Calculated properties

At the optB86b-vdW level, WMo2S3Se3 (Cm) (remark: doubtful: it includes the strain energy of another functional's geometry) shows an energy of formation of -0.84 eV/atom.
According to PBE, HfTa2Si9C12 (P31m) has an energy of formation of -0.09 eV/atom.
At the PBE level, MgMoO4 (Cmcm) (remark: doubtful: it includes the strain energy of another functional's geometry) shows an energy of formation of -2.24 eV/atom. When MgMoO4 (C2/m) is measured, the formation enthalpy is -1400.8 kJ/mol (298 K).
At the r²SCAN level, CdO (Fm-3m) shows an energy of formation of -1.26 eV/atom. Experimentally, it has a formation enthalpy of -258.2 kJ/mol (fcc, 298 K).
At the rev-vdW-DF2 level, ordered Ge0.5Sn0.5O2 (Cmmm) (remark: doubtful: it includes the strain energy of another functional's geometry) shows an energy of formation of -1.79 eV/atom.
According to PBE, Ca2WSeO8 (I-4) has an energy of formation of -2.15 eV/atom.
According to SevenNet-l3i5 (machine-learned potential), VS2 (P-3m1) (remark: doubtful: it includes the strain energy of another functional's geometry) has an energy of formation of -0.82 eV/atom.
According to SevenNet-0+D3(BJ) (machine-learned potential), Sn2GeSe6 (C2/m) has an energy of formation of -0.36 eV/atom.
According to MACE-MPA-0+D3(BJ) (machine-learned potential), ordered In0.5Ga0.5Se0.5Te0.5 (P3m1) has an energy of formation of -0.41 eV/atom.
At the SevenNet-l3i5 (machine-learned potential) level, a free-standing 2D crystal of ZrSe3 (P21/m) (number of layers: 1) (remark: doubtful: it includes the strain energy of another functional's geometry) shows an energy of formation of -1.05 eV/atom.
At the PET-MAD-S 1.6 (machine-learned potential) level, PbBr2 (R-3m) (remark: doubtful: it includes the strain energy of another functional's geometry) shows an energy of formation of -1.18 eV/atom. Experimentally, PbBr2 (Pnma) has a formation enthalpy of -66 kcal/mol, or -0.954 eV/atom (298 K).
According to r²SCAN, TiMo3N2 (Imm2) has an energy of formation of -0.69 eV/atom.
At the SevenNet-l3i5 (machine-learned potential) level, ordered Hf0.25Zr0.25Ti0.5Si2 (Cm) shows an energy of formation of -0.61 eV/atom.
At the PBEsol level, Ru3Rh (Pm-3m) shows an energy of formation of 0.08 eV/atom.
At the PBEsol level, Mn3Ir (P63/mmc) (remark: doubtful: it includes the strain energy of another functional's geometry) shows an energy of formation of -0.19 eV/atom.
At the PBEsol level, PdNiGe2 (Pmn21) shows an energy of formation of -0.34 eV/atom.
At the PET-OMAD-S (machine-learned potential) level, Heusler TiAlRu2 (Fm-3m) shows an energy of formation of -0.77 eV/atom.
At the PBEsol level, ordered Zn1.5Cd0.5SnO4 (Pm) shows an energy of formation of -1.47 eV/atom.
According to r²SCAN, ZrV2H4 (I41/a) (remark: doubtful: it includes the strain energy of another functional's geometry) has an energy of formation of -0.37 eV/atom.
According to SCAN, ZrSiSe (P4/nmm) (remark: doubtful: it includes the strain energy of another functional's geometry) has an energy of formation of -1.17 eV/atom.
According to optB88-vdW, AuGa (Pnma) (remark: doubtful: it includes the strain energy of another functional's geometry) has an energy of formation of -0.23 eV/atom.
According to vdW-DF-cx, Ti3Nb2CN4 (Cm) (remark: doubtful: it includes the strain energy of another functional's geometry) has an energy of formation of -1.72 eV/atom.
According to PBEsol, Ti2Mo2CN (I-4m2) has an energy of formation of -0.69 eV/atom.
At the MS2 level, LuAlGa2O6 (Cm) (remark: doubtful: it includes the strain energy of another functional's geometry) shows an energy of formation of -2.44 eV/atom.